rhombohedral FrBe₂(BO₃)F₂ (space group No. 155) | r²SCAN with spin–orbit coupling | r2SCAN+SOC band gap 6.16 eV
orthorhombic sodium thallium oxide Na₃TlO₂ (space group No. 62) | r²SCAN with spin–orbit coupling | r2SCAN+SOC band gap 2.22 eV
monoclinic C₁₅H₁₀CdO₆ (space group No. 13) | r²SCAN with spin–orbit coupling | r2SCAN+SOC band gap 2.58 eV
cubic sodium indium bromide NaInBr₂ (space group No. 227) | r²SCAN with spin–orbit coupling | r2SCAN+SOC band gap 2.48 eV
Ca2ScGaTe5 (space group Cmc21) | r²SCAN with spin–orbit coupling | r2SCAN+SOC band gap 0.74 eV
orthorhombic sodium radium phosphide Na₄Ra₃P₄ (space group No. 71) | r²SCAN with spin–orbit coupling | r2SCAN+SOC band gap 0.63 eV
monoclinic strontium titanium vanadium oxide SrTiV₂O₈ (space group No. 15) | r²SCAN with spin–orbit coupling | r2SCAN+SOC band gap 2.84 eV
trigonal Pd₃As₂S₈ (space group No. 164) | r²SCAN with spin–orbit coupling | r2SCAN+SOC band gap 1.24 eV
tetragonal sodium magnesium hydride Na₂MgH₄ (space group No. 142) | r²SCAN with spin–orbit coupling | r2SCAN+SOC band gap 4.11 eV
triclinic K₂NaH₂IO₆·4H₂O (space group No. 2) | r²SCAN with spin–orbit coupling | r2SCAN+SOC band gap 3.55 eV
K3Cd2Cl7 (space group I4/mmm) | r²SCAN with spin–orbit coupling | r2SCAN+SOC band gap 3.27 eV
monoclinic potassium lithium thallium chloride KLiTlCl₃ (space group No. 11) | r²SCAN with spin–orbit coupling | r2SCAN+SOC band gap 4.02 eV